First-principles data

Within PBEsol, orthorhombic SrO3(100) surface (space group Aea2, #41) (11.7 Å thick) is found to have an electron affinity of 1.84 eV.
Within r2SCAN, orthorhombic Cd2Hg3S3Se2(010) surface (space group Imm2, #44) (4.2 Å thick) is found to have an electron affinity of 4.13 eV.
The (100) surface of SrAs (space group Immm) (9.1 Å film) was studied in HISS, where its electron affinity equals 2.33 eV.
Within r2SCAN+D3(BJ), a free-standing 2D crystal of trigonal La2GeI2 (space group P-3m1, #164) (2-layer) is found to have an electron affinity of 4.44 eV.
Within r2SCAN+D4, monoclinic Cd3SSeTe(010) surface (space group Cc, #9) (3.8 Å thick) is found to have an electron affinity of 3.51 eV.
Within PBEsol, rhombohedral HgZn4Se2Te3(11-20) surface (space group R3m, #160) (4.2 Å thick) is found to have an electron affinity of 3.42 eV.
The (11-20) surface of RbCdIrCl6 (space group P312) (6.5 Å film) was studied in LDA, where its electron affinity equals 5.55 eV.
orthorhombic Cd4ZnS4Se(010) surface (space group Imm2, #44) (8.1 Å thick) was studied in HSE06, where its electron affinity equals 3.90 eV.
Within LDA, tetragonal HgZnTe2(110) surface (space group I-42d, #122) (11.1 Å thick) is found to have an electron affinity of 4.18 eV.
monoclinic Sr2NbN3(001) surface (space group C2/c, #15) (6.2 Å thick) was studied in PBEsol, where its electron affinity equals 2.30 eV.
cubic SrGeF6(110) surface (space group Fm-3m, #225) (14.9 Å thick) was studied in HSE06, where its electron affinity equals 2.52 eV.
tetragonal In2Ga2AlSb5(100) surface (space group I-4m2, #119) (4.4 Å thick) was studied in PBEsol, where its electron affinity equals 3.95 eV.
monoclinic Mg2ZrO4(010) surface (space group C2/m, #12) (5.0 Å thick) was studied in HISS+SOC, where its electron affinity equals 2.39 eV.
trigonal GaSiO3(11-20) surface (space group P-31m, #162) (9.4 Å thick) was studied in PBEsol+D3(BJ), where its electron affinity equals 4.04 eV.
Within r2SCAN+D4, trigonal AlSiO3(10-10) surface (space group P-31m, #162) (16.4 Å thick) is found to have an electron affinity of 1.69 eV.
A sheet of W2Mo3Se10 was studied in PBEsol, where its electron affinity equals 3.69 eV.
A sheet of ScBiTe3 was studied in N12 (remark: doubtful), where its electron affinity equals 4.17 eV.
The (110) surface of Sr2MgBi2 (space group Cmc21) (4.7 Å film) was studied in HSE06, where its electron affinity equals 2.61 eV.
monoclinic Cd5S2Se3(100) surface (space group C2, #5) (18.9 Å thick) was studied in LDA, where its electron affinity equals 5.28 eV.
Within r2SCAN+D3(BJ), a free-standing 2D crystal of monoclinic HfZrS2Se2 (space group Pm, #6) (2-layer) (remark: doubtful) is found to have an electron affinity of 5.08 eV.
Within HSE06, tetragonal LiZnPO4(100) surface (space group I-4, #82) (7.1 Å thick) is found to have an electron affinity of 3.16 eV.
The (100) surface of Cd4ZnSTe4 (space group Imm2) (4.4 Å film) was studied in r2SCAN, where its electron affinity equals 3.47 eV.
Experimentally, ZnSe (F-43m) has an electron affinity of 4.09 eV (approximate value). Within mBEEF, the (11-20) surface of ZnSe (space group R3m) (9.9 Å film) is found to have an electron affinity of 3.71 eV.
Within N12, monoclinic Cd4ZnTe5(010) surface (space group Cm, #8) (9.0 Å thick) is found to have an electron affinity of 3.55 eV.
Within HSE06, monoclinic RbZnInAs2(100) surface (space group C2/m, #12) (20.2 Å thick) is found to have an electron affinity of 3.09 eV.
Within HSE06, the (100) surface of Cs2NiBr5 (space group I4mm) (11.3 Å film) is found to have an electron affinity of 5.82 eV.
Within HISS, trigonal BaCo2F6(11-20) surface (space group P-31m, #162) (10.6 Å thick) is found to have an electron affinity of 1.65 eV.
Within PBEsol, a (010)-oriented film of AgAlTe2 (t_film ≈ 9 Å, surface ∥ parent {110}_cubic, outermost Te → Se) is found to have an electron affinity of 4.33 eV.
Within HSE06, orthorhombic GaAsO4(110) surface (space group C2221, #20) (5.0 Å thick) is found to have an electron affinity of 3.96 eV.
Within HSEsol, the (11-20) surface of Mg2HgZnTe4 (space group P3m1) (4.5 Å film) is found to have an electron affinity of 3.12 eV.
Within PBEsol, tetragonal SrPbSe2(110) surface (space group P4/mmm, #123) (9.2 Å thick) is found to have an electron affinity of 3.37 eV.
Within WC, rhombohedral K4HgP2(11-20) surface (space group R-3m, #166) (5.6 Å thick) is found to have an electron affinity of 0.44 eV.